DFT results

formula & symmetry & functional & result & lab value \\
\hline
BaCdBi₂ & I4/mmm & r2SCAN+rVV10 & mass per unit volume 8.29 g cm⁻³; energy relative to the most stable decomposition products -16 meV/atom; E_coh per atom 2.83 eV atom⁻¹; density of states at the Fermi level 0.16 per eV per atom & density 8.27 g/cm³ (SrZnBi2 type, single crystal, X-ray density, X-ray diffraction) \\
MgTlAs & R-3m & r2SCAN+rVV10 & mass per unit volume 6.38 g cm⁻³; energy relative to the most stable decomposition products 8 meV/atom; E_coh per atom 2.85 eV atom⁻¹; density of states at the Fermi level 0.055 per eV per atom & - \\
YAs₂O₄I & Amm2 & r2SCAN+rVV10 & mass per unit volume 5.23 g cm⁻³; energy relative to the most stable decomposition products 72 meV/atom & - \\
ZrRh₆Si₄ & P-6m2 & r2SCAN & mass per unit volume 8.81 g cm⁻³; E_coh per atom 6.15 eV atom⁻¹; density of states at the Fermi level 0.338 per eV per atom & - \\